## NiGe2 [Pnnm]
WC results
electronic density of states near the Fermi level (within about 0.2 eV): 0.377 states/eV per atom

## Hf-Ni-Al compound Hf2NiAl3 [No. 166]
M06-SX results
electronic density of states near the Fermi level (within about 0.2 eV): 0.421 states/eV per atom

## HfZr3Ag2 [P4mm]
LDA results
electronic density of states near the Fermi level (within about 0.2 eV): 0.640 states/eV per atom

## PtB (platinum monoboride) [No. 63]
HSE06 results
electronic density of states near the Fermi level (within about 0.2 eV): 0.242 states/eV per atom
Fermi-surface average of vF: 7.803 10⁵ m/s

## Nb3Rh [Pm-3n], +0.75% biaxial strain in the (001) plane
AM05 results
electronic density of states near the Fermi level (within about 0.2 eV): 0.771 states/eV per atom
strain energy Es: 2.584 meV/atom
half-trace of the in-plane stress tensor (compression negative): 3.362 GPa

## Ta-Cr compound Ta5Cr [No. 12]
r2SCAN+rVV10 results
electronic density of states near the Fermi level (within about 0.2 eV): 1.131 states/eV per atom

## Ti-Zn-Ga compound Ti3Zn2Ga [No. 123], under biaxial strain of -0.75% in the (001) plane
WC+SOC results
electronic density of states near the Fermi level (within about 0.2 eV): 0.968 states/eV per atom

## Pt-Ga compound Pt7Ga [No. 225]
PBEsol results
remark: doubtful
electronic density of states near the Fermi level (within about 0.2 eV): 1.143 states/eV per atom